LDA gives a two-dimensional (2D) nanosheet of 2H-MoTe2 [P63/mmc] (3-layer) an effective mass of electrons of 0.53 m0.

r2SCAN+rVV10 predicts that BaPbTi2O6 [I4mm] (remark: doubtful) has an effective mass of electrons of 0.74 m0.

LDA predicts that BeAlGaO4 [P21/m] has an effective mass of electrons of 0.42 m0.

r²SCAN predicts that In6Al2As5PSb2 [Imm2] has an effective mass of electrons of 0.04 m0.

rSCAN predicts that AlIn3Sb2As2 [Cmm2] (remark: doubtful: the gap is so narrow that the bands may be inverted) has an effective mass of electrons of 0.03 m0.

PBE+D3(BJ) gives ordered GaSe0.5S0.5 [P3m1] an effective mass of electrons of 0.15 m0.

PBE+D3 gives CsKMg2F6 [Fm-3m] an effective mass of electrons of 0.48 m0.

LDA predicts that Ca4Cl5F3 [P-43m] has an effective mass of electrons of 1.12 m0.